zircon-type ZrSiO4, complex formed by a F-for-O substitution and a Si vacancy defect by PBE0 (remark: F_O–v_Si can rearrange into a lower defect) => (0/3-) defect level above the top of the valence band 3.04 eV
BaFe2(P2O7)F2 [Pmmn], (021) surface, ending in O (out of OF) over 2 O, F (out of OF) and P by r²SCAN+U => position of filled surface states above the valence band edge 0.19 eV, E_CBM − ESS (lowest unoccupied surface state) 0.48 eV, scalar surface stress ½ Tr f (positive if tensile) 1.0 N/m
LaCu0.625Al0.375O3 [R-3c], random alloy by r²SCAN (remark: The cell didn't keep the structure that is given, since the atoms of one kind of site moved 0.09 Å together, so its values are those of a distorted form) => mean Cu–O bond distance in the given structure 1.95 angstrom, mean Al–O bond distance in the given structure 1.91 angstrom
β-Si3N4, vacancy-mediated P diffusion on the N sublattice, +1 charge state by r²SCAN (remark: At the highest saddle the closed shell isn't the lowest electronic state; this method missed its lab check) => activation energy for migration along [0 0 1] 4.92 eV
HfTi2Pt4Sb4(101) [I-42m], terminated by a half layer of Sb, with Pt beneath by r²SCAN => mean surface excess energy per unit area 1.39 J/m², isotropic part of the mean tensile surface stress 1.2 N/m
Cu2TiS3(40-1) [C2/m], CuS-terminated, with S beneath by r²SCAN => surface relaxation Δz of the outer Cu atoms (relative to the slab center, outward positive) -0.22 angstrom, surface relaxation Δz of the outer S atoms (relative to the slab center, outward positive) 0.08 angstrom
Y3Rh2Si3 [Cmcm], dilute Sb solute by r²SCAN (remark: it replaces Si) => enthalpy of solution at saturation 0.54 eV, volume change 8.2 Å³ per solute atom
Ba2ZnBi2 [Ibam], Bi-on-Zn antisite, in the growth that favours it most by r²SCAN+rVV10 with HSE06 band edges => E_f(q = +1, EF = E_VBM) 1.28 eV, E_f(q = 0, EF = E_VBM) 1.66 eV, E_f(q = -1, EF = E_VBM) 1.74 eV, E_f(q = -2, EF = E_VBM) 2.43 eV
Ba3Co(CN)3(11-20) [P63/m], N-terminated, with Ba, CN and Ba beneath by r²SCAN => surface relaxation Δz of the outer N atoms (relative to the slab center, outward positive) 0.00 angstrom
3C-SiC, In-for-Si substitution, in the growth that favours it most by r²SCAN with HSE06 band edges (remark: further charges may be stable) => E_f(q = 0, EF = E_VBM) 4.23 eV, E_f(q = -1, EF = E_VBM) 4.83 eV
BiInSe3 [Cmc21], Se vacancy, site 4a at 0 0.08 0.34 by r²SCAN+rVV10 with HSE06 band edges (remark: further charges may be stable) => (2+/0) defect level above the top of the valence band 0.96 eV, (2+/0) defect level below the bottom of the conduction band 0.52 eV
Y0.5Sb1.5S3 [Pnma], random-alloy phase by r²SCAN+rVV10 => mixing enthalpy 20.5 meV per atom, ΔH_mix/[x(1 − x)] 0.274 eV per shared site, ρ 4.53 g/cm³, excess volume relative to Vegard's law -0.7 %
Ca5Zn3 [I4/mcm], (110) surface, ending in Zn over 2 Ca and, on the other side, ending in Ca4Zn2 over Zn by r²SCAN => mean surface excess energy per unit area 0.72 J/m², isotropic part of the mean tensile surface stress 0.3 N/m
PBr7 [Pnma], (011) surface, ending in half a plane of Br over Br, Br, 2 Br and Br, from the bulk band edges by r²SCAN+rVV10 => E_vac − E_CBM 5.3 eV
GaSe [P-6m2], P on Se's site, site 2i at 2/3 1/3 0.15, in the growth that favours it most by r²SCAN+rVV10 with HSE06 band edges => E_f(q = 0, EF = E_VBM) 1.44 eV, E_f(q = -1, EF = E_VBM) 1.50 eV
C [P63/mmc] by r²SCAN+rVV10 => energy of exfoliation 21.0 meV/Å², exfoliation energy 55 meV per atom, E_exf (lower-energy stacking) 22.4 meV/Å², single-layer work function Φ 4.26 eV, layer thickness z_max − z_min from atomic coordinates 0 angstrom